First-principles data

The band of the antisymmetric C-H stretch of CH3 bonded to Si (6 modes per cell) at the reacting site after the step N-H* + SiMe3Cl → N-SiMe3* + HCl on β-Si3N4(0001) with surface densities of 6.0 nm⁻² for NH2 and 6.0 nm⁻² for NH (A_cell = 1.5 nm²) was studied in DFT (PBEsol) (remark: such values missed their lab check in r2SCAN+rVV10; the product may have lower forms), where its harmonic wavenumber (intensity-weighted mean) equals 3030 cm-1. An In atom (with a share of the trapped electrons; neighbours O at 2.08, 2.09, 2.14 and 2.14 Å; H at 1.98 Å; nearest metal Zn at 3.11 Å; 1.98 Å from the defect) at an O vacancy holding one H (charge -1; as H on metal; the missing O was bonded to 3 In and 1 Zn; nearest metals In at 1.7 Å, In at 2.1 Å, In at 2.5 Å, In at 2.7 Å and Zn at 3.7 Å) in amorphous In-Ga-Zn oxide (In:Ga:Zn = 3:1:2) was studied in HSE06 on r²SCAN geometries (remark: such values missed their lab check, which had only other elements; a learned potential made the glass; it may ionize in a larger cell; metals trap two of the electrons, and in HSE06 such forms are almost never as stable as charge +1), where its quadrupole coupling C_Q of ¹¹⁵In equals -144 MHz and its field-gradient asymmetry η equals 0.48. Within r²SCAN+rVV10, the etch step (*O)2Si(CH3)2 + HF(g) + HF(g) → (*O)2SiF(CH3) + CH4(g) + HF(g) (HF replacing CH3, with a second HF as the proton's relay) on amorphous SiO2 with 4.1 Si-CH3 per nm² (at the Si that starts bonded to O at 1.64, O at 1.65, C at 1.84 and C at 1.85 Å, whose 1.85 Å bond breaks, 1.45 nm² cell) (remark: may include the release of crowding strain; one patch of a glass that a learned potential made; one site of one small amorphous model) is found to have a highest occupied level of the slab (after the step, with any gaseous product gone, relative to vacuum) of -7.75 eV, a lowest unoccupied level of the slab (after the step, with any gaseous product gone, relative to vacuum) of -1.28 eV and a change in the cell's outward dipole (after the step, with any gaseous product gone, from the surface before the step) of -0.15 e Å. interstitial F at the metastable form of the coincidence interface of Si-terminated NiSi2(111) with O-terminated α-quartz SiO2(0001) (1 solute per 0.88 nm², 7:4 surface unit cell match, twist angle 19.1°, SiO2 strain 2.4% and 2.4%) was studied in RPBE (remark: the same calculation in r2SCAN missed its lab check; an idealized interface, with no sites tried inside the SiO2; the partner has distorted; the clean interface may be only metastable; the fracture surfaces are metastable; the conductor would break within itself first; the bare oxygen-rich face may have a lower form), where its Rice-Wang change in the work of separation per solute atom (negative if embrittling) (solute on the NiSi2 fracture surface) equals -0.41 eV. CH2N(ads) → HCN(ads) + H(ads) on TiN(100) with mixed N/Ti termination was studied in harmonic transition-state theory on optB88-vdW//rev-vdW-DF2 (remark: the same calculation in rev-vdW-DF2 missed its lab check on barriers), where its log10 of the forward rate constant in s⁻¹ (200 °C) equals 3.8, its log10 of the forward rate constant in s⁻¹ (300 °C) equals 5.3, its log10 of the forward rate constant in s⁻¹ (400 °C) equals 6.4 and its log10 of the backward rate constant in s⁻¹ (300 °C, per site at unit coverages) equals 13.1. An O atom (bonded to 5 In; to 4 In without the defect; 3.41 Å from the defect) at interstitial H (charge +1; as a hydroxyl; nearest metals In at 2.5 Å, In at 2.6 Å, In at 2.7 Å, In at 2.7 Å and In at 2.7 Å) in non-crystalline In2O3 was studied in DFT (r2SCAN) (remark: not checked against measurements; a learned potential made the glass; without the cell's charged background, about 0.2 eV higher per unit of positive charge; with the core hole its sign may differ), where its initial-state O 1s binding-energy shift (relative to its element's mean in the defect-free film) equals 0.28 eV and its initial-state O 1s binding-energy shift (relative to the same atom without the defect) equals 0.13 eV. Ti substituting for one Ir atom at a depth of 0.6 Å in Si-terminated IrSi(011) (axis convention b < a < c) was studied in rev-vdW-DF2, where its height of Ti above the clean surface's top atoms equals -0.15 Å, its displacement of Ti from the lattice site equals 0.48 Å, its distance from Ti to the nearest Si equals 2.52 Å, its distance from Ti to the nearest Ir equals 2.59 Å, its Bader charge of Ti equals 1.26 e and its largest displacement of a host atom equals 0.25 Å. Within a collision-limit estimate on CCSD(T)//PBE0-D3(BJ), the gas-phase reaction BiCl2(OEt) → BiCl2 + OEt (remark: not checked against measurements) is found to have a log10 of an upper bound on the high-pressure rate constant in s⁻¹ (200 °C) of -9.4, a log10 of an upper bound on the high-pressure rate constant in s⁻¹ (300 °C) of -4.3 and a log10 of an upper bound on the high-pressure rate constant in s⁻¹ (400 °C) of -0.7. The reaction C4H10O3P* + H2O → BuPO3H2 + OH* at a full inhibitor layer of butylphosphonic acid (bound by BuPO3H2 + OH* → PC4H10O3* + H2O; 3.3 per nm²) on amorphous HfO2 with 6.7 OH per nm² (1.19 nm² cell, gas at 10 Pa) was studied in transition-state theory on rev-vdW-DF2//r²SCAN+rVV10 (remark: r2SCAN+rVV10 missed its lab check on layers' densities and losses; includes a rearrangement of the surface; one patch of a glass that a learned potential made; the saddle may be that of another motion), where its Arrhenius activation energy of the reaction from the adsorbed state (250 °C) equals 0.87 eV and its log10 of the rate constant of the reaction from the adsorbed state in s⁻¹ (250 °C) equals 5.6. Within B2GP-PLYP-D3(BJ)//ωB97X-D3(BJ), the gas-phase dissociation HfCl4(OH2) → HfCl4 + H2O (remark: not checked against measurements) is found to have a bond dissociation energy at 0 K of 0.64 eV. Within r²SCAN ΔSCF on r²SCAN+rVV10 geometries, an N atom (in C11H24HfN3; bonded to 2 C and Hf; N-C 1.44 to 1.45 Å, N-Hf 2.01 Å) of reacted HfCp(NMe2)3 (turned into C11H24HfN3 (with H from the slab, on O)) on hydroxylated anatase TiO2(001), with 4.7 terminal OH per nm² (coverage 0.78 per nm²) (remark: its lab check passed, but had no case like this; the real surface's full reconstruction is left out; other products may be lower) is found to have a core-level N 1s binding energy (from the vacuum level of the adsorbate-free surface, calibrated to one measured line) of 402.71 eV. Within DFT (PBEsol), pseudomorphic W/Ir(110) (remark: the same calculation in r2SCAN+rVV10 missed its lab check on wetting) is found to have an energy per atom to add monolayer 1 from the unstrained bulk metal (negative if it wets) of -0.11 eV, an energy per atom to add monolayer 2 from the unstrained bulk metal of 0.49 eV, an energy per atom to add monolayer 3 from the unstrained bulk metal of 0.29 eV, a change in surface energy from the first monolayer, against the bulk metal of -0.17 J/m², a binding energy per atom of the first monolayer against free atoms (positive if bound) of 9.25 eV and an energy per atom to bury the first monolayer under the substrate's top layer of -0.70 eV. (Al, Ta) co-doped rutile TiO2 with 1 Al and 1 Ta on Ti sites in 8 formula units (lowest-energy configuration found, (110) film epitaxially strained to MoO2, space group Cm, axes of the ideal rutile cell with a ≤ b) was studied in DFT (PBEsol) (remark: not checked against measurements; for one orientation of the dopants), where its lattice constant a equals 4.740 Å, its lattice constant b equals 4.740 Å, its lattice constant c equals 2.773 Å, its volume per formula unit equals 31.11 Å³ and its largest deviation of a cell angle from 90° equals 2.8 degrees. The reaction GeH3SiH3(g) → GeH3* + SiH3* (dissociative adsorption) at two bonded surface atoms (bare Si and bare Si) on otherwise saturated H/Si(110) surface (lateral cell size 1.25 nm²) was studied in r²SCAN+rVV10 (remark: not checked against measurements), where its adsorption energy before reaction (negative if bound) equals -0.58 eV and its reaction energy (from the separated reactants to the product) equals -2.59 eV. Ge on As's site in zinc-blende GaAs (space group F-43m) (charge -1, no free-carrier scattering, 1e20 defects/cm³) was studied in PBEsol (partly with r²SCAN force constants) + T-matrix and Boltzmann transport (remark: the same calculation in r2SCAN missed its lab check on dopants that give free carriers; the defect's scattering is probably a little low; the change in the bonds probably reaches beyond the atoms calculated), where its mean phonon-defect scattering rate from the force-constant change alone (0.5 THz) equals 0.0026 ns⁻¹, its mean phonon-defect scattering rate from the force-constant change alone (1 THz) equals 0.060 ns⁻¹, its mean phonon-defect scattering rate from the force-constant change alone (1.5 THz) equals 1.0 ns⁻¹, its mean phonon-defect scattering rate from the force-constant change alone (2 THz) equals 14 ns⁻¹, its mean phonon-defect scattering rate from the force-constant change alone (3 THz) equals 14 ns⁻¹ and its mean phonon-defect scattering rate from the force-constant change alone (4 THz) equals 0.35 ns⁻¹. Within transition-state theory on r²SCAN+rVV10, the reaction [C4H9N]H* + RuO4 → [C4H9N]ORuO2(OH)* at a full inhibitor layer of butylamine (bound by BuNH2 → C4H10N* + ½ H2; 6.1 per nm²) on bare Cu(111) (1.48 nm² cell, gas at 10 Pa) (remark: not checked against measurements; an unconfirmed saddle; the adsorbed precursor is ionized, so this holds only at about one per cell; with estimated vibrations) is found to have a Arrhenius activation energy of the reaction from the adsorbed state (250 °C) of 1.25 eV, a log10 of the prefactor of the reaction from the adsorbed state in s⁻¹ (250 °C) of 12.3 and a log10 of the rate constant of the reaction from the adsorbed state in s⁻¹ (250 °C) of 0.3.